Simulation summary

When a Zn atom (bonded to 4 O; 3.52 Å from the defect) at an O vacancy holding one H (charge +1; as H on metal; the missing O was bonded to 1 In and 2 Ga; nearest metals Ga at 1.7 Å, In at 2.2 Å, Ga at 2.5 Å, Zn at 3.0 Å and Ga at 3.5 Å) in low-density amorphous InGaZnO4 (5.53 g/cm³) is calculated with LAK on r²SCAN geometries (remark: such values missed their lab check; a learned potential made the glass), the C_Q(⁶⁷Zn) is -15.1 MHz.